First-principles data

Sb substituting for Si at the metastable form of the coincidence interface of Si-terminated NiSi2(111) with N-terminated TiN(111), area per solute 0.88 nm², supercell with 7:12 surface cells, rotation angle 10.9°, in-plane strains in TiN of -2.8% and -2.8% / GGA-PBEsol (remark: not checked against measurements; an idealized interface, with no sites tried inside the TiN; the clean interface may be only metastable) / energy of the solute at its most stable segregation site minus that on a substitutional site in bulk NiSi₂: -1.23 eV
S substituted on the Ni sublattice at the Si-terminated NiSi₂(111) ‖ Ta-terminated WC-type TaN(0001) coincidence interface, area per solute 0.88 nm², supercell with 7:12 surface cells, rotation angle 10.9°, in-plane strains in TaN of -1% and -1% / r²SCAN (remark: not checked against measurements; an idealized interface, with no sites tried inside the TaN; the solute relaxes over 1 Å off that site) / energy of the solute at its most stable segregation site minus that on a substitutional site in bulk NiSi₂: -2.43 eV